At the r2SCAN level, LaCuAgGe$_{2}$ (I$\bar{4}$m2, No. 119) shows an ab-plane electron-phonon resistivity at 300 K of 17.70 μΩ cm, a phonon-limited electrical resistivity ρ$_{c}$ at 300 K of 18.49 μΩ cm, a λ$_{ep}$ of 0.321 and an electron mean free path at 300 K of 11.49 nm. According to r2SCAN, RhPdZnGa (P4mm, No. 99) has an ab-plane electron-phonon resistivity at 300 K of 8.348 μΩ cm, a phonon-limited electrical resistivity ρ$_{c}$ at 300 K of 10.46 μΩ cm, a λ$_{ep}$ of 0.239 and an electron mean free path at 300 K of 20.08 nm.